* InGaZnO4 quenched into the amorphous state at 270 K ps⁻¹, O atom (bonded to 2 In and 2 Zn at 1.96 to 2.20 Å), quenched structure 6, no defects: r2SCAN with semicore states (remark: such values missed their lab check; a learned potential made the glass) C_Q (e²qQ/h) of ¹⁷O 3.43 MHz